Computed values

ferroelectric orthorhombic HfO2(110) grown on Si2CN4(100) / r2SCAN+rVV10 with HSE06 band edges / band offset VBM(HfO2) − VBM(Si2CN4): -0.741 eV / band offset CBM(HfO2) − CBM(Si2CN4): -0.469 eV
GaP(100) grown on Ag2ZnSnS4(001) / r2SCAN+rVV10 with HSE06 band edges / band offset VBM(GaP) − VBM(Ag2ZnSnS4): 1.15 eV / band offset CBM(GaP) − CBM(Ag2ZnSnS4): 2.04 eV
C2/c CaGa4O7(100) on P42/mnm SnO2(101) / r2SCAN+rVV10 with HSE06 band edges / band offset VBM(CaGa4O7) − VBM(SnO2): -0.872 eV / band offset CBM(CaGa4O7) − CBM(SnO2): 0.760 eV
SrAl4O7(110) grown on Ge(111) / r2SCAN+rVV10 with HSE06 band edges / band offset VBM(SrAl4O7) − VBM(Ge): -4.39 eV / band offset CBM(SrAl4O7) − CBM(Ge): 0.532 eV